Calculated properties

- As2Se3 (space group C2/m), interstitial Zn, in the growth that favours it most, with chemical potentials relative to the elements of -1.45 eV for Zn: r2SCAN+rVV10 with HSE06 band edges (remark: a lower state may be missing; not checked against measurements) defect formation energy ΔH_D,q (q = +2, E_F = E_V) 0.40 eV, defect formation energy ΔH_D,q (q = +1, E_F = E_V) 1.02 eV, defect formation energy ΔH_D,q (q = 0, E_F = E_V) 1.25 eV, formation energy ΔE_f with the Fermi level at the center of the bandgap 1.25 eV
- substrate-free HfO2 film 8 cation layers thick, cut parallel to the (112) plane of the tetragonal P42/nmc crystal, 4 adsorbed H2O per face per 36 Å² surface unit cell, indices based on a 3.6 × 3.6 × 5.2 Å unit cell: r2SCAN+rVV10 (remark: not checked against measurements; it may have no barrier to the lower form; only metastable) ECN of cation layer 1 from each surface, averaged over the two sides 6.0, ECN of cation layer 2 from each surface, averaged over the two sides 6.3, ECN of cation layer 3 from each surface, averaged over the two sides 6.5, ECN of cation layer 4 from each surface, averaged over the two sides 6.3
- hydroxylated α-cristobalite SiO2(101) with 4.9 single silanols per nm², reaction O-H* + MoOCl4 → O-MoCl4(OH)* (addition across a double bond), cell cross-section 1.63 nm² parallel to the surface: r2SCAN+rVV10 H-O bond length of the newly formed bond in the product 1.01 angstrom, Mo-O bond length of the newly formed bond in the product 1.87 angstrom
- hydrogen-passivated (2×1) reconstruction of the silicon (001) surface, outside the reaction site, reaction SbH3(g) → SbH2* + H* (dissociative adsorption; SbH2 goes to the Ge atom and H to the Si atom) at the two atoms of one dimer (bare Si and bare Ge), cell cross-section 2.36 nm² parallel to the surface: RPBE//r2SCAN+rVV10 (remark: not checked against measurements) adsorption energy before reaction (negative if bound) -0.31 eV, E_rxn (product vs. separated reactants) -1.82 eV